| crystal | symmetry | case | theory | remark | result |
|---|---|---|---|---|---|
| tetragonal KH$_{4}$F$_{5}$ | I4$_{1}$/a | point defect Se$_{\mathrm{F}}$ (3-fold site), 1 in 20 | LDA | doubtful: it includes the strain energy of another functional's geometry | ΔE$_{sub}$ 5.92 eV |
| rhombohedral Ti$_{3}$TaC$_{2}$N$_{2}$ | R$\bar{3}$m | point defect Nb$_{\mathrm{Ta}}$, 1 in 4 | BLYP | doubtful: it includes the strain energy of another functional's geometry | ΔE$_{sub}$ 0.08 eV |
| tetragonal Sr$_{2}$Au$_{4}$Al$_{3}$Ge | P$\bar{4}$m2 | neutral point defect Al$_{\mathrm{Ge}}$, 40-atom cell, from the pure elements | HSE | doubtful: it includes the strain energy of another functional's geometry | formation enthalpy -0.62 eV |
| cubic ZrFeNi$_{4}$ | F$\bar{4}$3m | point defect Pt$_{\mathrm{Ni}}$, 1 in 16 | SevenNet-0 (machine-learned potential) | - | ΔE$_{sub}$ -0.47 eV |
| monoclinic Co$_{3}$Se$_{4}$O$_{10}$Cl$_{2}$ | C2/m | point defect Fe$_{\mathrm{Co}}$ (site 2 of 2), 1 in 6 | GGA-PBEsol | - | cell spin magnetic moment 19 μ_B; max. atomic spin moment m$_{s}$ 3.599 μ_B |
| Zr2Nb2CN3 | R3m | (11-20) surface, 7.9 Å film | GGA-PBEsol | - | vacuum work function 3.27 eV |
| monoclinic NbCuTe$_{2}$(010) surface | P2$_{1}$/m | 5.7 Å film | GGA-PBEsol | - | theoretical lowest direct band-gap energy E$_{dir}$ 0.296 eV |
| rhombohedral InSbTe$_{2}$(10$\bar{1}$0) surface | R$\bar{3}$m | 5.1 Å film | WC | - | vacuum work function 4.22 eV |
| MnP-type PtSi | - | point defect Zr$_{\mathrm{Pt}}$, 1 in 16 | r²SCAN+SOC | doubtful: it includes the strain energy of another functional's geometry | ΔE$_{sub}$ 0.73 eV |
| cubic PdSe$_{2}$ | Pa$\bar{3}$ | point defect Zn$_{\mathrm{Pd}}$, 1 in 8 | PET-OMAD-S (machine-learned potential) | - | ΔE$_{sub}$ 0.19 eV |
| trigonal ordered PtS$_{0.8}$SeTe$_{0.2}$ | P3m1 | point defect Al$_{\mathrm{Pt}}$ (site 3 of 5), 1 in 15 | r²SCAN+D3(BJ)-ATM | - | ΔE$_{sub}$ -1.12 eV |
| monoclinic ordered Mo$_{0.75}$W$_{0.25}$Se$_{0.25}$S$_{1.75}$ | Cm | - | rVV10 | - | mixing enthalpy with respect to Imm2 Mo$_{3}$WS$_{8}$ and Imm2 Mo$_{3}$WSe$_{8}$ -0.241 meV per atom |
| PtSnTe | Pca21 | - | PET-OMAD-S (machine-learned potential) | without LO-TO splitting | ω$_{max}$(Γ) 182 1/cm |
| GdPdAl | - | thin (10$\bar{1}$0)-oriented layer, about 12 Å thick | r²SCAN | - | vacuum work function 2.94 eV |
| Hf2Zr2C3 | P-1 | - | r²SCAN | - | a 3.314 Å; lattice constant b 5.702 Å; lattice constant c 5.734 Å |
| cubic TaMoNiAl(110) surface | F$\bar{4}$3m | 10.8 Å film | GGA-PBEsol | - | vacuum work function 4.52 eV |
| orthorhombic ordered Cd$_{0.5}$Hg$_{0.5}$S | Pna2$_{1}$ | point defect P$_{\mathrm{S}}$ (site 2 of 2), 1 in 16 | HSE | doubtful: it includes the strain energy of another functional's geometry | ΔE$_{sub}$ 2.42 eV |
| Ruddlesden–Popper Sr$_{2}$LaMn$_{2}$O$_{7}$ | - | neutral point defect V$_{\mathrm{O}}$ (site 1 of 3), 48-atom cell, from the pure elements | r²SCAN | doubtful | formation enthalpy 3.74 eV |
| Au3InSnBi | R3 | - | r²SCAN | - | density of states N(E) averaged over approximately E$_{F}$ ± 0.4 eV 0.398 states/eV per atom |
| tetragonal Cs$_{2}$MgI$_{4}$(100) surface | I4/mmm | 5.8 Å film | GGA-PBEsol | - | ionization energy 5.35 eV |
| triclinic Li$_{4}$MoO$_{5}$ | P$\bar{1}$ | - | r²SCAN | - | a 5.045 Å; lattice constant b 5.107 Å; lattice constant c 7.657 Å |
| tetragonal MnBiO$_{4}$(110) surface | I4$_{1}$/amd | 10.2 Å film | LDA | - | magnetic moment per atom 0.33 μB/atom |
| monoclinic ZrS$_{3}$ | P2$_{1}$/m | point defect La$_{\mathrm{Zr}}$, 1 in 8 | DD-RSH-CAM | doubtful: the k-mesh, or the interpolation on it, may be too coarse | theoretical E$_{LUMO}$ − E$_{HOMO}$ 0.430 eV |
| Co$_{2}$Pt$_{2}$NiAl | - | thin (010)-oriented layer, about 7 Å thick (on the ordered crystal's own axes), with Cu for the outermost Al | HSE | - | density of states N(E) averaged over approximately E$_{F}$ ± 0.2 eV 0.237 states/eV per atom; spin polarization P close to the Fermi level -4.64 %; max. atomic spin moment m$_{s}$ 2.316 μ_B |
| CdGa2SnAs4 | I-42m | Pb substituting for Sn, 1 in 5 | SG4 | doubtful: it includes the strain energy of another functional's geometry | ΔE$_{sub}$ 0.76 eV |
| tetragonal WNi$_{4}$(101) surface | I4/m | 9.0 Å film | HISS | - | density of states N(E) averaged over approximately E$_{F}$ ± 0.2 eV 0.449 states/eV per atom |
| CaAuAs | - | thin (11$\bar{2}$0)-oriented layer, about 11 Å thick (on the ordered crystal's own axes), with Bi for the outermost As | vdW-DF3-opt2 | - | density of states N(E) averaged over approximately E$_{F}$ ± 0.2 eV 0.294 states/eV per atom |
| B2 PdCu | Pm$\bar{3}$m | point defect Mo$_{\mathrm{Pd}}$, 1 in 16 | LDA | doubtful | cell spin magnetic moment 0.001 μ_B; max. atomic spin moment m$_{s}$ 0.001 μ_B |
| trigonal ordered Hf$_{1.5}$Zr$_{0.5}$BiAs | P3m1 | point defect Si$_{\mathrm{As}}$ (next to 6 Hf), 1 in 8 | r²SCAN | - | a 3.939 Å; lattice constant c 13.43 Å; average nearest-neighbor distance at the 6-coordinate dopant site 2.604 Å; ΔV$_{atom}$/V$_{atom}$ -0.096 % |
| monoclinic ordered ZnAl$_{0.5}$In$_{0.5}$NO | Pc | - | PBEsol+D3 | - | volume per atom 12.2 Å^3/atom |
| SrCaNCl | R3m | - | LDA | - | theoretical lowest direct band-gap energy E$_{dir}$ 2.053 eV |
| monoclinic CaMg$_{3}$Zn(010) surface | P2$_{1}$/m | 6.4 Å film | r²SCAN+D3(BJ) | doubtful: it includes the strain energy of another functional's geometry | γ$_{surf}$ 0.89 J/m² |